Simulation summary

r2SCAN predicts that a (11$\bar{2}$0)-oriented Ca$_{2}$AuO$_{2}$Br surface (R$\bar{3}$m) (thickness t = 7.5 Å) has an IP of 4.39 eV.
HISS+SOC gives the (101) surface of Cs2SeF4Cl2 (I4/m) (17.4 Å film) an IP of 7.07 eV.
PBEsol gives a (10$\bar{1}$1)-oriented A-type lanthanum sesquioxide surface (thickness t = 5.9 Å) an IP of 3.06 eV.
r²SCAN+D3(BJ) gives a sheet of USeO5 (P21/m) (2 layers) an IP of 7.35 eV.
vdW-DF-cx gives a slab model of the (010) surface of lithium metaplumbate (Li$_{2}$PbO$_{3}$) (~14 Å thick, outermost Pb replaced by Cr) an IP of 6.17 eV.
HSE12 predicts that a slab model of the (001) surface of AgBS$_{2}$ (with a thickness of about 9 Å, orientation given in the ordered crystal's own axes) has an IP of 6.84 eV.
HSE06 predicts that the (11-20) surface of In2Al2PAs3 (P3m1) (4.1 Å film) has an IP of 6.03 eV.
BEEF-vdW gives the (110) surface of Ca2Ti3O8 (C2/m) (15.7 Å film) an IP of 6.34 eV.
SG4 gives the (010) surface of MgZn3S4 (Cm) (9.6 Å film) an IP of 6.03 eV.
optB88-vdW predicts that the (100) surface of SrO2 (Immm) (18.9 Å film) has an IP of 3.47 eV.
LDA gives a 2D form of Zr$_{3}$S$_{5}$Te (P31m) (layer number N = 1) an IP of 6.10 eV.
HSE06 predicts that the (010) surface of Ga4BNP4 (Cm) (5.4 Å film) has an IP of 5.87 eV.
r2SCAN predicts that a (11$\bar{2}$0)-oriented delafossite copper aluminum dioxide surface (R$\bar{3}$m) (thickness t = 8.5 Å) has an IP of 4.66 eV.
WC gives the (001) surface of SiN2 (Pa-3) (6.7 Å film) an IP of 5.82 eV.
mBEEF predicts that a (10$\bar{1}$0) slab of lithium selenoindate (LiInSe$_{2}$) (R$\bar{3}$m) (thickness t = 6.7 Å) has an IP of 6.31 eV.
HISS gives a (010)-oriented InAlSe$_{2}$ surface (C2/c) (thickness t = 12.1 Å) an IP of 6.19 eV.